Computed values

Q: What does DFT-HSE06 give for the platinum nickel silicide PtNi2Si3 (R3m)?
A: The electronic DOS in a window of about ±0.2 eV centered on the Fermi energy is 0.332 states/eV per atom.

Task: estimate the DFT-PBEsol result for the Zr_Cr defect in C15 NbCr2 (substituted fraction x = 1/16).
Answer: electronic DOS in a window of about ±0.4 eV centered on the Fermi energy 1.027 states/eV per atom

Task: estimate the DFT-r2SCAN result for the lithium strontium bismuth antimonide Li4Sr4BiSb3 (I4mm).
Answer: bulk modulus B0 35 GPa

Q: What does HSE12s give for the Nb_Pt× defect in niobium platinum germanide Nb6PtGe (Pm-3) (supercell of 32 atoms)?
A: The electronic DOS in a window of about ±0.4 eV centered on the Fermi energy is 0.896 states/eV per atom.

Q: What does PET-MAD-S 1.6 (machine-learned potential) give for the Al_S× defect in zirconium aluminum sulfide Zr3AlS (Cmcm) (30-atom supercell, referenced to the pure elements)?
A: The formation enthalpy is 4.96 eV.

Q: What does DFT-PBEsol give for the P_N× defect in Ga2Al2NP3 (R3m) (32-atom supercell, referenced to the pure elements)?
A: The formation enthalpy is -0.25 eV.

Q: What does PBEsol+D3(BJ) give for the V_Ga× defect (site 2 of 2) in indium gallium aluminum phosphide In3Ga2AlP6 (Pm) (24-atom supercell, referenced to the pure elements) (remark: doubtful: it includes the strain energy of another functional's geometry)?
A: The formation enthalpy is 4.57 eV.

Task: estimate the DFT-HSE06 result for the Vac_Ti× defect (site 2 of 2) in titanium vanadium oxide Ti3VO8 (Immm) (36-atom supercell, referenced to the pure elements) (remark: doubtful: it includes the strain energy of another functional's geometry).
Answer: formation enthalpy 12.41 eV

Task: estimate the DFT-PBEsol result for a (0001)-oriented film of V2Ru intermetallic (thickness ≈ 13 Å, indexed as {111} in the underlying cubic cell).
Answer: length of lattice vector a 4.113 Å, avg. NN distance rNN 2.493 Å and vertical height h between the lowest and highest atoms 11.99 Å

Task: estimate the DFT-r2SCAN result for the V_Ti× defect (site 3 of 3) in niobium titanium oxide NbTi5O12 (C2/m) (36-atom supercell, referenced to the pure elements).
Answer: formation enthalpy 10.26 eV

Task: estimate the DFT (LDA) result for a sheet of MoReS2Se2 (Pm) (1 layer).
Answer: electronic DOS in a window of about ±0.2 eV centered on the Fermi energy 0.523 states/eV per atom

Task: estimate the DFT-PBEsol result for Bi2S2Te (Fmmm).
Answer: electronic DOS in a window of about ±0.4 eV centered on the Fermi energy 0.430 states/eV per atom

Q: What does optB86b-vdW give for a nanosheet of WSeTe (Pmmn) (layer count 2)?
A: The valence band maximum below the vacuum level is 5.00 eV.

Task: estimate the r2SCAN+rVV10 result for a sheet of Mn2GeI6 (P-31m) (1 layer) (remark: not the ground state).
Answer: formation enthalpy -0.86 eV/atom

Task: estimate the PET-OMat-S (machine-learned potential) result for Ta3V3RhNi intermetallic (R3).
Answer: formation enthalpy -0.18 eV/atom

Q: What does r2SCAN+D3(BJ)-ATM give for a (100)-oriented BeZnGe2As4 surface (I-4) (slab thickness = 13.8 Å)?
A: The electron affinity (EA) is 4.31 eV.